SiH3 on Si/Ru(10-15) at an Si precoverage of 5.9 atoms/nm², supercell area of 1.35 nm² | RPBE//rev-vdW-DF2 (remark: the same calculation in rev-vdW-DF2 missed its lab check on clean surfaces) | formation energy with SiH4(g) and H2(g) as reference states: -1.74 eV
CH2CH(CH2)O on the (100) surface of rhodium | RPBE//rev-vdW-DF2 (remark: the same calculation in rev-vdW-DF2 missed its lab check) | ΔE_form with CH4, H2O and H2 gases as the energy reference: 4.05 eV
MeCp-precovered Ir(211) (1.6 ligands/nm²) with adsorbed CH3O, supercell area of 1.82 nm² | r2SCAN+rVV10//rev-vdW-DF2 (remark: the same calculation in rev-vdW-DF2 missed its lab check on clean surfaces) | ΔE_form with CH4, H2O and H2 gases as the energy reference: 0.35 eV
Al(CH3)2Cl2 on Al-terminated D0₂₃-ZrAl3(110) | optB88-vdW//rev-vdW-DF2 (remark: the same calculation in rev-vdW-DF2 missed its lab check) | formation energy w.r.t. Al(s) + CH4(g) + HCl(g) + H2(g): -3.14 eV